compound & symmetry & case & method & result \\
\hline
cubic K2SiF6(110) slab & - & slab thickness = 11.4 Å & DFT (r2SCAN) & mean nearest-neighbour distance 1.930 Å; slab thickness between the outermost nuclei 10.71 Å; shortest nearest-neighbor distance 1.673 Å \\
orthorhombic TaNb2Ge6 & C222, orthorhombic & - & DFT-PBE & volume per atom 16.4 A^3/atom \\